Relaxed structures from a DFT study of a free-standing (010) film of 6 cation layers cut from antipolar orthorhombic (Pbca) HfO2; indexed on a 10.0 × 5.2 × 5.0 Å cell, at +1.5% biaxial strain, bare

They can include metastable forms, forms that only their symmetry keeps from distorting, and reference structures, such as a clean host or a free molecule. Many lattices were held, and may come from another functional. Learned potentials proposed many of the starting structures, and made any amorphous part.

A film (24 Hf and 48 O atoms), relaxed in r2SCAN+rVV10:
72
Lattice="5.1172 0 0 0 10.1261 0 0 0 28.6" pbc="T T F"
O 2.671 2.637 7.006
O 5.062 4.895 6.995
O 5.004 7.699 7.006
O 2.615 9.959 6.994
Hf 3.855 3.787 8.044
Hf 3.82 8.85 8.044
Hf 1.819 1.253 8.125
Hf 0.739 6.316 8.125
O 0.219 2.538 8.893
O 2.379 5.038 8.905
O 2.339 7.601 8.893
O 0.179 10.101 8.905
O 2.803 0.015 9.555
O 2.747 2.526 9.594
O 4.873 5.078 9.555
O 4.928 7.59 9.594
Hf 4.231 1.267 10.421
Hf 1.269 3.791 10.411
Hf 3.445 6.33 10.421
Hf 1.289 8.854 10.411
O 0.812 0.535 11.369
O 4.756 3.032 11.421
O 1.747 5.598 11.369
O 2.919 8.095 11.421
O 2.171 3.061 12.126
O 0.387 8.124 12.126
O 3.372 0.572 12.165
O 4.303 5.635 12.165
Hf 1.638 1.285 13.125
Hf 3.836 3.808 13.11
Hf 0.92 6.348 13.125
Hf 3.839 8.871 13.11
O 0.206 2.563 14.045
O 2.352 7.626 14.045
O 0.168 0.009 14.087
O 2.39 5.072 14.087
O 2.726 0.01 14.513
O 4.949 5.072 14.513
O 2.764 2.563 14.555
O 4.911 7.626 14.555
Hf 4.196 1.285 15.475
Hf 1.278 3.808 15.49
Hf 3.479 6.348 15.475
Hf 1.28 8.871 15.49
O 0.814 0.573 16.435
O 1.744 5.636 16.435
O 4.729 3.061 16.474
O 2.945 8.124 16.474
O 3.37 0.535 17.231
O 2.197 3.033 17.179
O 4.305 5.598 17.231
O 0.36 8.096 17.179
Hf 1.672 1.267 18.179
Hf 3.827 3.792 18.189
Hf 0.886 6.33 18.179
Hf 3.847 8.855 18.189
O 0.244 0.016 19.045
O 0.188 2.527 19.006
O 2.314 5.079 19.045
O 2.369 7.591 19.006
O 2.777 2.539 19.707
O 4.938 5.039 19.695
O 4.897 7.602 19.707
O 2.737 10.102 19.695
Hf 4.377 1.254 20.475
Hf 3.298 6.317 20.475
Hf 1.296 3.788 20.556
Hf 1.261 8.851 20.556
O 0.112 2.638 21.594
O 2.503 4.896 21.605
O 2.445 7.7 21.594
O 0.056 9.96 21.606
